DFT results

We ran DFT-r2SCAN on MnIn₅ intermetallic (space group I4/mcm) and found that its distance between the nearest manganese and indium atoms is 2.78 Å.

When Zr₃CuAl₃Ge₂ (zirconium copper aluminum germanide) (space group P-62m) is calculated with DFT-r2SCAN, the distance between the nearest copper and aluminum atoms is 2.52 Å, the distance between the nearest aluminum and germanium atoms is 2.63 Å and the distance between the nearest zirconium and copper atoms is 2.65 Å.

When La₈RuAg₂C (lanthanum ruthenium silver carbide) (space group P-1) is calculated with DFT-r2SCAN, the distance between the nearest lanthanum and carbon atoms is 2.62 Å, the distance between the nearest lanthanum and ruthenium atoms is 2.77 Å and the distance between the nearest lanthanum and silver atoms is 3.24 Å.

We ran DFT-r2SCAN on Ca2Ni3RuSi4 (space group P-4m2) and found that its distance between the nearest nickel and silicon atoms is 2.33 Å, its distance between the nearest ruthenium and silicon atoms is 2.35 Å and its distance between the nearest calcium and nickel atoms is 3.02 Å.

We ran r2SCAN+U on LaCu₃Ti₄O₁₂ (lanthanum copper titanium oxide) (space group Im-3) and found that its distance between the nearest titanium and oxygen atoms is 1.97 Å, its distance between the nearest copper and oxygen atoms is 2.02 Å and its distance between the nearest lanthanum and oxygen atoms is 2.61 Å.

We ran DFT-r2SCAN on Ni₁₅SnSb₄ (nickel tin antimonide) (space group P4/mmm) and found that its distance between the nearest nickel and antimony atoms is 2.59 Å, its smallest nickel–nickel separation d_min is 2.60 Å and its distance between the nearest nickel and tin atoms is 2.61 Å.

When CaCrO(AsO₄) (space group C2/c) is calculated with r2SCAN+U, the distance between the nearest arsenic and oxygen atoms is 1.69 Å, the distance between the nearest chromium and oxygen atoms is 1.89 Å and the distance between the nearest calcium and oxygen atoms is 2.18 Å.

We ran r2SCAN+rVV10 on C₈H₉BrN₂O₄ (space group P-1) and found that its distance between the nearest hydrogen and nitrogen atoms is 1.02 Å, its distance between the nearest carbon and hydrogen atoms is 1.08 Å, its distance between the nearest carbon and oxygen atoms is 1.22 Å, its distance between the nearest oxygen and nitrogen atoms is 1.22 Å, its distance between the nearest carbon and nitrogen atoms is 1.35 Å and its smallest carbon–carbon separation d_min is 1.37 Å.

When Mg₃Zr₂Pt₂ intermetallic (space group R-3m) is calculated with DFT-r2SCAN, the distance between the nearest magnesium and platinum atoms is 2.69 Å, the distance between the nearest zirconium and platinum atoms is 2.74 Å and the smallest magnesium–magnesium separation d_min is 2.93 Å.

When Tl₂MnSb₂Se₆ (space group C2/m) is calculated with r2SCAN+rVV10, the distance between the nearest manganese and selenium atoms is 2.60 Å, the distance between the nearest antimony and selenium atoms is 2.81 Å and the distance between the nearest thallium and selenium atoms is 3.16 Å.

When Cu3Al (space group Pnma) is calculated with DFT-r2SCAN, the distance between the nearest copper and aluminum atoms is 2.51 Å.

When ZrTi₂Sb (zirconium titanium antimonide) (space group Cmcm) is calculated with DFT-r2SCAN, the smallest titanium–titanium separation d_min is 2.80 Å, the distance between the nearest titanium and antimony atoms is 2.88 Å and the distance between the nearest zirconium and antimony atoms is 2.93 Å.

We ran r2SCAN+rVV10 on Rb2AmBr6 (space group C2/m) and found that its distance between the nearest americium and bromine atoms is 2.74 Å and its distance between the nearest rubidium and bromine atoms is 3.59 Å.

When C₁₀H₁₄N₂O₂S (space group P-1) is calculated with r2SCAN+rVV10, the distance between the nearest hydrogen and nitrogen atoms is 1.03 Å, the distance between the nearest carbon and hydrogen atoms is 1.08 Å, the distance between the nearest carbon and nitrogen atoms is 1.28 Å, the smallest carbon–carbon separation d_min is 1.39 Å and the distance between the nearest oxygen and sulfur atoms is 1.43 Å.

When La3IrSn2 (space group Pnma) is calculated with DFT-r2SCAN, the distance between the nearest iridium and tin atoms is 2.84 Å and the distance between the nearest lanthanum and iridium atoms is 2.94 Å.

We ran DFT-r2SCAN on MnPd₁₄Al intermetallic (space group P4/mmm) and found that its distance between the nearest palladium and aluminum atoms is 2.71 Å, its smallest palladium–palladium separation d_min is 2.72 Å and its distance between the nearest manganese and palladium atoms is 2.73 Å.